First-principles data

Compound & Symmetry & Theory & Result \\
\hline
orthorhombic Y$_{5}$Sb$_{2}$P & Pnma & r2SCAN+rVV10 & mean Y Bader volume 19.2 Å³; mean Sb Bader volume 40.5 Å³; mean P Bader volume 32.4 Å³ \\
orthorhombic Sc$_{6}$Rh$_{2}$Zn intermetallic & Immm & r2SCAN & mean Sc Bader volume 15.0 Å³; mean Rh Bader volume 30.2 Å³; mean Zn Bader volume 33.3 Å³ \\
Ag2MgSbS4 & I-4 & r2SCAN+rVV10 & mean Ag Bader volume 22.3 Å³; mean Mg Bader volume 6.4 Å³; mean Sb Bader volume 23.1 Å³; mean S Bader volume 29.9 Å³ \\
Ba2ScMoO6 & I4/mmm & r2SCAN+U & mean Ba Bader volume 21.5 Å³; mean Sc Bader volume 8.3 Å³; mean Mo Bader volume 9.2 Å³; mean O Bader volume 12.9 Å³ \\